Calculated properties

Formula	Symmetry	Theory	Result
Na2FeSnF6	P1	r2SCAN+U	computed minimum direct band gap 3.05 eV; computed E$_{g}$ (with SOC) 2.84 eV
Mn$_{2}$AlCr$_{3}$Se$_{8}$	R-3m	HSE06 hybrid DFT	computed minimum direct band gap 1.91 eV
C$_{13}$H$_{13}$ClN$_{4}$O$_{6}$	P-1	HSE06 hybrid DFT	computed minimum direct band gap 3.42 eV; computed E$_{g}$ (with SOC) 3.39 eV
K$_{2}$PaBr$_{2}$Cl$_{4}$	I4/mmm	HSE06 hybrid DFT	computed minimum direct band gap 3.33 eV